First-principles data

DFT-r2SCAN run on Si-site Ge near the boundary between SiO2 and polar-face 4H-SiC, SiO2 on carbon-face (000-1) 4H-SiC, site in the SiC 1.4 Å away from interface 2, with 4 nearest-neighbour C (remark: one site in one model; shallow levels aren't counted) finished: stable charge across the gap of 4H-SiC = 0.00 e